{"compound": "AgHSe", "space_group": "Aem2", "system": "under biaxial strain of +3% in the (100) plane", "method": "r2SCAN+rVV10", "energy relative to the unstrained structure [meV atom⁻¹]": 2.895, "direction-averaged in-plane stress σip (positive for tension) [GPa]": 0.703}
{"compound": "TiSi2C3", "space_group": "P6_3mc", "system": "+1% uniaxial strain parallel to [0001]", "method": "r2SCAN meta-GGA", "energy relative to the unstrained structure [meV atom⁻¹]": 1.397, "tension-positive uniaxial stress [GPa]": 4.079}
{"compound": "MgCdZn2S4", "space_group": "I-42m", "system": "-0.75% uniaxial strain parallel to [110]", "method": "PET-OMAD-S+D3(BJ) (machine-learned potential)", "energy relative to the unstrained structure [meV atom⁻¹]": 0.266, "tension-positive uniaxial stress [GPa]": -0.537}
{"compound": "SnSi2Ge3", "space_group": "I-4m2", "system": "+2% uniaxial strain parallel to [001]", "method": "r2SCAN meta-GGA", "energy relative to the unstrained structure [meV atom⁻¹]": 2.858, "tension-positive uniaxial stress [GPa]": 2.057}